Calculated properties

## a free-standing (-111) film of 6 cation layers cut from monoclinic (P21/c) HfO2, with 2 H2O taken up on each face, doped with 2 Gd for Hf and 1 O vacancy per 44 Å² cell, dopants in the middle layers
PBEsol on r2SCAN+rVV10 geometries results
remark: not checked against measurements
solution energy with chemical potentials set by bixbyite-type Gd$_2$O$_3$ and m-HfO$_2$: 0.752 eV per Gd